r2SCAN+U gives Fe2Mo3O8 in No. 160 an enthalpy of formation of -1.7 eV/atom.
r2SCAN+U+rVV10 predicts that WCl3 in Immm has an enthalpy of formation of -1.0 eV/atom.
r2SCAN+U predicts that Br6FeK2V in No. 14 has an enthalpy of formation of -1.4 eV/atom.
PBE predicts that Rb2HgSnTe4 in I-42m has an enthalpy of formation of -0.6 eV/atom.
r2SCAN predicts that Pd3Si5Sr2 in No. 72 has an enthalpy of formation of -0.7 eV/atom.
HSE06 predicts that AcF2LiTe in No. 166 has an enthalpy of formation of -3.0 eV/atom.
r2SCAN gives IrMnTe in No. 216 an enthalpy of formation of -0.3 eV/atom.
r2SCAN gives Li2UO4 in C2/m an enthalpy of formation of -2.9 eV/atom. In experiments on Li2UO4 (Pnma), the formation enthalpy is -1967.4 kJ/mol (298.15 K, solution calorimetry).
r2SCAN+rVV10 predicts that CsPaSe3 in No. 62 has an enthalpy of formation of -1.6 eV/atom.
r2SCAN+rVV10 predicts that KSrNbTcO6 in F-43m has an enthalpy of formation of -2.7 eV/atom.
PBE predicts that Cs2SnCl6 in P-3m1 has an enthalpy of formation of -1.5 eV/atom.
r2SCAN gives Ag4F3K in No. 164 an enthalpy of formation of -1.3 eV/atom.